Calculated properties

[ωB97X-D3(BJ)] transition state for the gas-phase ligand-exchange reaction Pt(CH2CHCH2)2 + Ga(CH3)3 → Pt(CH2CHCH2)(CH3) + Ga(CH2CHCH2)(CH3)2, singlet path: imaginary frequency magnitude = 146 cm⁻¹, d(Pt–Ga) of the additional bond between the reactants = 2.51 angstrom, Mayer bond order (MBO) of the additional Pt–Ga bond linking the reactants = 0.33, net charge of the first reactant fragment from Hirshfeld population analysis = 0.16 e
[rev-vdW-DF2] elementary step SiH2I2* → SiH2I* + I* on CoSi2(111) (Si termination) with CO pre-adsorbed at 3.6 per nm², 1.12 nm² cell (remark: not checked against measurements): ΔE of reaction with adsorbates at infinite separation = -0.71 eV
[r2SCAN] Ga at an Ta site in a-Ru37Ta37N26, mean over sites (remark: not checked against measurements; a learned potential made the glass; only 2 sites gave a value; sites were chosen for an easy hop of the host's atom): defect-pair binding energy with a neighbouring V_Ta (positive: attractive, negative: repulsive) = -0.22 eV, ΔE‡ for the hop into a neighboring Ta vacancy = 0.29 eV, Q − Q_self for the vacancy hop, with Ta as the self-diffusing atom (barrier difference less binding) = -0.99 eV
[PW6B95-D3(BJ) on a saddle from the learned potential OrbMol-v2] oxidative addition CoCl2(g) + H2O(g) → CoH(OH)Cl2(g) (remark: not checked against measurements; DFT didn't confirm this saddle): transition-state electronic energy relative to the separated reactants (quartet path) = 239.0 kJ/mol
[PBEsol on r2SCAN geometries] Ga on Ru's site in amorphous Ru80P20, mean over sites (remark: not checked against measurements; a learned potential made the glass; sites were chosen for an easy hop of the host's atom): defect-pair binding energy with a neighbouring V_Ru (positive: attractive, negative: repulsive) = 0.26 eV
[detailed balance with unit sticking on optB88-vdW//rev-vdW-DF2] Al(CH₃CH(CH₂)CH₃)2Cl adsorbed on a (100)-oriented, aluminum-terminated NiAl substrate (remark: the same calculation in rev-vdW-DF2 missed its lab check on binding energies): desorption rate constant at 200 °C, log10(k/s⁻¹) = -7.1, desorption rate constant at 300 °C, log10(k/s⁻¹) = -2.6, desorption rate constant at 400 °C, log10(k/s⁻¹) = 0.5
[r2SCAN+rVV10] bare Ru(0001), band of the C-C stretch of CH bonded to two C and Ru (mixed with the bend of CH bonded to two C and Ru; the highest in wavenumber of 3 such; 2 modes per cell) at the reacting site before the step C5H5* → C5H4* + H* (earlier: Cp is adsorbed alone), 1.0 nm² cell (remark: such values missed their lab check in r2SCAN+rVV10): lower end of the band's harmonic frequency range = 1301 cm⁻¹, harmonic wavenumber of the highest mode in the band = 1306 cm⁻¹
[r2SCAN on HSE06 geometries] ZrHfO4 (space group Pc), C-C pair (C_{O}–C_{O}), polar orthorhombic phase, Hf and Zr in alternate (001) planes, charge +1, spin 1/2, on the O site with 2 Hf and 2 Zr at a mean 2.19 Å and the O site with 2 Hf and 2 Zr at a mean 2.19 Å, about C1 symmetry, nucleus: O with 2 Hf at 2.05 to 2.12 Å and 1 Zr at 2.06 Å, 2.71 Å from the atom with the most spin (remark: this charge is never the stable one; in a test radical the isotropic part was over 25% off the all-electron value): isotropic part of the ¹⁷O hyperfine tensor = -10.4 MHz, electron–nuclear dipolar coupling constant T for ¹⁷O (A∥ = A_iso + 2T) = -4.12 MHz
[r2SCAN ΔSCF on r2SCAN+rVV10 geometries] bare Co(0001), C atom (bonded to H and 2 C, and to Co of the surface; one of 2 alike) of intact adsorbed RuCp2, coverage 1.19 per nm² (remark: its lab check passed, but had no case like this; partly dissociated, with a bond stretched by over 18%; at best metastable, as a reacted form is lower): C 1s binding energy (referenced to the Fermi level, calibrated to one measured line) = 283.84 eV
[PBEsol ΔSCF on r2SCAN+rVV10 geometries] bare Ta(110), C atom (bonded to H and 2 C, and to 3 Ta of the surface; one of 2 alike) of intact adsorbed HfCp(NMe2)3, coverage 0.81 per nm² (remark: its lab check passed, but had no case like this; partly dissociated, with a bond stretched by over 18%): C 1s binding energy (referenced to the Fermi level, calibrated to one measured line) = 284.88 eV
[r2SCAN+rVV10] a bilayer of MoSiGeN4 (N-Si-N-Mo-N-Ge-N from the bottom) on MoSiGeN4 (N-Ge-N-Mo-N-Si-N from the bottom) in AbBcBbA AcCbCcA stacking, sites lettered from the bottom, anions in capitals (remark: not checked against measurements): energy above the AbBcBbA BaAcAaB stacking = 92.31 meV per unit cell, vertical distance between the nearest atomic planes of adjacent layers = 3.485 angstrom
[LAK + defect scattering theory] Cu2Al3 (space group P-3m1), N at a vacancy of Cu near Cu on Al's site, replacing one 2d Al atom (remark: not checked against measurements): orientationally averaged specific residual resistivity (dilute limit) = 39.0 μΩ cm per at.%
[RPBE//rev-vdW-DF2] adsorbate cyclo[CCHCHCHCHCH] on a Ti5Si3(0001) slab with Si and Ti both in the terminating layer (remark: the same calculation in rev-vdW-DF2 missed its lab check; the program warned about an electronic state): E_form using CH4 gas and H2 gas as references = 7.17 eV
[r2SCAN+rVV10 + harmonic transition-state theory] O vacancy near the interface of an amorphous Al2O3 layer on a MoS2 monolayer, 2.6 Å into the amorphous Al2O3 from interface 2, total charge +1, reaction: H in the O vacancy → the vacancy + H on a nearby anion (remark: one path at one site in one model; only H's modes are counted; no tunnelling; not checked against measurements): hydrogen/deuterium rate ratio of the forward reaction at 125 °C = 2.1, hydrogen/deuterium rate ratio of the forward reaction at 400 °C = 1.7, H/D KIE for the reverse step at 125 °C = 4.6, H/D KIE for the reverse step at 400 °C = 2.6
[r2SCAN] β-Ga2O3, Be-F pair (Be_{Ga}–F_{O}), charge +1, at a 4-fold site of Ga and a 3-fold site of O, C1 symmetry, local vibrational mode: the only one, mainly a stretch of O-Be (remark: its lab check passed, but had no case like this; a nearby empty level may soften the modes too much; may lie within the host's longitudinal optical band): harmonic wavenumber shift Δν for ¹⁸O-for-¹⁶O substitution at one oxygen atom 1.58 Å from the defect's beryllium = -9.4 cm⁻¹
[PBE0-D3(BJ)/SMD//B3LYP-D4] aqueous cleavage of the Si-Si bond of SiH-Si at a corner of a ten-atom silicon cage capped with H, as on a (111) face (a cluster model of silicon), by HF2⁻ with NH4⁺, 3 further explicit waters, etchant at 1 mol/L, its parts already together, associative path (remark: this method missed its lab check; rough, as its top isn't a saddle): activation free energy at 25 °C (largest rise from the reactants or any earlier minimum) = 125.2 kJ/mol, log10(k_Eyring/s⁻¹) per bond at 25 °C with 1 mol/L pre-associated etchant = -9.1
[harmonic transition-state theory on optB88-vdW//rev-vdW-DF2] bond cleavage in CH3OH* yielding CH2OH* and H* on the (211) facet of Rh after preadsorption of 1.7 C5H4Et per nm², 1.78 nm² cell (remark: the same calculation in rev-vdW-DF2 missed its lab check on clean surfaces' barriers): base-10 logarithm of the forward reaction rate constant in s⁻¹ at 200 °C = 6.3, base-10 logarithm of the forward reaction rate constant in s⁻¹ at 300 °C = 7.2, base-10 logarithm of the forward reaction rate constant in s⁻¹ at 400 °C = 7.9, log10 of the reverse reaction rate per site in s⁻¹ at unit coverages and 300 °C = 5.5
[HSE06 ΔSCF on r2SCAN+rVV10 geometries] clean m-HfO2(001), Cl atom (bonded to Si; Cl-Si 2.16 Å) of intact adsorbed Si2Cl6, coverage 0.95 per nm² (remark: not checked against measurements; the surface is metastable, as it has a lower form; at best metastable, as a reacted form is lower): Cl 2p3/2 core-level shift (CLS) from the line of Cl bound to Si in gas-phase Si2Cl6 = -2.99 eV
[PBEsol] orthorhombic antipolar Hf0.5Zr0.5O2 (space group No. 61, Pbca) containing strontium on 3.12% of its cation sites and charge-balancing oxygen vacancies on 1.56% of its O sites, clamped to the polar phase's (111) plane at -2% biaxial strain, in its own lowest orientation, one quasi-random Zr16Hf15SrO63 cell (remark: not checked against measurements): energy relative to the polar o-phase (Pca2_1) film = -21.3 meV per formula unit
[r2SCAN] amorphous oxide with a metal composition of In:Ga:Zn = 1:3:2, Ga atom (bonded to 4 O; to 5 O without the defect; 2.43 Å from the defect) at an O vacancy (charge +2; the missing O was bonded to 1 In, 2 Ga and 1 Zn; nearest metals In at 2.0 Å, Ga at 2.3 Å, Zn at 2.4 Å, Ga at 2.4 Å and In at 2.7 Å) (remark: not checked against measurements; a learned potential made the glass; includes a lasting rearrangement of the glass; without the cell's charged background, about 0.2 eV higher per unit of positive charge; with the core hole its sign may differ): ΔE_B(Ga 1s, initial state) with respect to the pristine-film Ga average = 0.20 eV, initial-state gallium 1s core-electron binding energy minus that of the same atom without the defect = 0.26 eV
[r2SCAN on HSE06 geometries] A-type La2O3, Si-vacancy pair (Si_{La}–V_{O}), charge +2, spin 1/2, on the O site with 6 La at a mean 2.73 Å, about Cs symmetry: net unpaired spin on all lanthanum atoms combined = 0.72 electrons, net unpaired spin on all oxygen atoms combined = 0.28 electrons, net unpaired spin on all silicon atoms combined = 0.00 electrons
[optB88-vdW//rev-vdW-DF2] Al(CH3CH(CH2)CH3)2Cl adsorbed on Al-terminated Ni2Al3(10-11) (remark: the same calculation in rev-vdW-DF2 missed its lab check): E_ad (negative = bound) = -2.12 eV, ΔE_f [Al(s), CH4(g), HCl(g), H2(g) reference] = 1.65 eV
[transition-state theory on rev-vdW-DF2 with r2SCAN+rVV10's prefactor] single Co adatom on single-layer WSe2 with its in-plane lattice constant expanded by 3% in both directions (remark: the same calculation in r2SCAN+rVV10 missed its lab check on barriers; a lower route may have been missed; the adatom is metastable, as it's lower once it enters or rearranges the surface): adatom hop rate per path along the easy diffusion direction at 25 °C = 0.044 s⁻¹, adatom hop rate per path along the easy diffusion direction at 100 °C = 38 s⁻¹, adatom hop rate per path along the easy diffusion direction at 250 °C = 86000 s⁻¹, adatom hop rate per path along the easy diffusion direction at 400 °C = 6.2e+06 s⁻¹
[RPBE on r2SCAN+rVV10 geometries] short-circuited Pt(111)/wurtzite Al0.67Sc0.33N(0001)/Pt(111) capacitor, 8 cation planes thick, ordered alloy with zigzag chains of the rarer cation, fcc Pt strained to fit the film, abrupt single-domain model, polarized from bottom to top, with one added N atom in the layer of cation plane 2 from the bottom, one per 55 Å², neutral cell (remark: not checked against measurements): added-N formation energy with N2 at 0 K as reference, no corrections = 3.03 eV
[r2SCAN on HSE06 geometries] tetragonal SrTiO3 (space group I4/mcm), Rh on Ti's site, charge +1, spin 1, about C1 symmetry, nucleus: O with 1 Rh at 1.86 Å, 1 Ti at 2.16 Å and 2 Sr at 2.69 Å, 1.86 Å from the atom with the most spin (remark: some of the distortion may be the host's own): electric quadrupole interaction constant eQV_zz/h of O-17 = -3.54 MHz, Voronoi spin population of the atom = 0.329 electrons
[RPBE//r2SCAN+rVV10] bare Ge(100), with buckled dimers (p(2×2)), reaction H2O → OH* + H* (dissociative adsorption), 1.28 nm² cell (remark: r2SCAN+rVV10 missed its lab check on barriers): ΔE‡ (from the adsorbed state) = 0.84 eV, apparent barrier referenced to separated reactants = 0.65 eV, activation energy for the back reaction = 1.09 eV
[r2SCAN ΔSCF] amorphous In-Ga oxide (In:Ga = 1:1), O atom (neighbours Ga at 1.90 Å (which has 4 O), Ga at 1.97 Å (3 O), In at 2.13 Å (5 O), In at 2.24 Å (4 O); 3.14 Å from the defect) at an O vacancy holding one H (charge -1; as H on metal; the missing O was bonded to 1 In and 2 Ga; nearest metals Ga at 2.0 Å, Ga at 2.2 Å, In at 2.3 Å, In at 2.8 Å and In at 3.5 Å) (remark: not checked against measurements; a learned potential made the glass; metals trap two of the electrons, and in HSE06 such forms are almost never as stable as charge +1; includes a lasting rearrangement of the glass; without the cell's charged background, about 0.2 eV higher per unit of positive charge): oxygen 1s core-level binding energy minus its mean value in the film without defects = 0.88 eV
[r2SCAN+rVV10] cubic zinc-blende BeO with 16.7% of the cations substituted by Zn, stress-free, one quasi-random Be40Zn8O48 cell: CN_eff(Be) = 4.0, average bond length of Be = 1.659 angstrom, CN_eff(Zn) = 4.0, average bond length of Zn = 1.908 angstrom, CN_eff(O) = 3.7, average bond length of O = 1.673 angstrom
[rev-vdW-DF2] Sb in place of one Si atom 5.0 Å below the Ni/Si-terminated NiSi(010) surface, axes b < a < c: h_Sb above the clean-surface top atomic plane = -4.89 angstrom, Sb offset from the lattice site = 0.12 angstrom, distance between Sb and the closest Ni atom = 2.43 angstrom, distance between Sb and the closest Si atom = 2.82 angstrom, Sb Bader charge = 0.41 e, max. host atom displacement = 0.26 angstrom
[r2SCAN+rVV10 on r2SCAN geometries] bare α-quartz SiO2(0001), closed by siloxane bridges, one impact of a neutral 25 eV Ne atom, incident along the normal, aimed at a point 0.1 Å from the highest Si atom, on a line that passes 1.57 Å from O at the top and 1.51 Å from O 0.1 Å below the top, slab at 0 K, at the moment of the greatest force on the projectile (remark: not checked against measurements; one trajectory, not a mean): potential energy V (zero for the slab at rest with the projectile far away) = 18.19 eV
[RPBE//rev-vdW-DF2] Cp–SiCl bond breaking, cyclo[CH(SiCl)CHCHCHCH]* → (Cp)* + SiCl*, on Mo/Si-terminated tetragonal MoSi2 (110) (remark: not checked against measurements): ΔE of reaction with adsorbates at infinite separation = 0.14 eV
[r2SCAN] amorphous oxide with a metal composition of In:Ga:Zn = 4:2:3, Ga atom (bonded to 4 O; 3.92 Å from the defect) at an O vacancy (charge +2; the missing O was bonded to 4 In; nearest metals In at 2.3 Å, In at 2.5 Å, In at 2.6 Å, Zn at 3.2 Å and In at 3.4 Å) (remark: such values missed their lab check; a learned potential made the glass): C_Q(⁷¹Ga) = -13.6 MHz, asymmetry parameter η of the electric field gradient tensor = 0.61